compound  space group  method  result
Ag$_{2}$AlBS$_{4}$  I$\bar{4}$  r2SCAN  density 4.26 g/cm³; energy above competing phases 29 meV/atom; cohesive energy 4.02 eV/atom
Bi2In2Te5  P-3m1  r²SCAN+rVV10  energy of formation -0.27 eV per atom